{"compound": "orthorhombic cobalt beryllium carbide CoBe4C", "space_group": "Cmcm", "method": "PBE", "largest atomic magnetic moment [μB]": 0.80, "saturation magnetic polarisation Js [T]": 0.20, "absolute spin polarisation at the Fermi level [%]": 14, "E(lowest non-FM order) − E(FM) [meV per magnetic atom]": 0.0}
{"compound": "monoclinic Cu4SiAs2P6", "space_group": "C2/c", "method": "HSE06", "mean atomic volume [A^3/atom]": 17.2}
{"compound": "chalcopyrite copper aluminum disulfide", "space_group": "I-42d", "method": "PBE", "enthalpy of formation [eV atom⁻¹]": -0.82}
{"compound": "monoclinic Na2(HF)4F2·H2O", "space_group": "C2", "method": "r2SCAN+rVV10", "enthalpy of formation [eV atom⁻¹]": -1.93}
{"compound": "Ni3Sn-type La3Al", "space_group": "P63/mmc", "method": "r²SCAN", "net spin moment [μB per atom]": 0.00}
{"compound": "tetragonal cesium sodium tin bromide Cs2NaSnBr6", "space_group": "P4/m", "system": "NM calculation", "method": "r2SCAN+rVV10", "density ρ [g/cc]": 4.13, "cohesive energy Ec [eV atom⁻¹]": 3.03}
{"compound": "monoclinic MgSbS2Br", "space_group": "C2/m", "method": "r2SCAN+rVV10", "enthalpy of formation [eV atom⁻¹]": -1.04}
{"compound": "hexagonal scandium silver germanide ScAgGe", "space_group": "P-62m", "method": "r²SCAN", "net spin moment [μB per atom]": 0.00}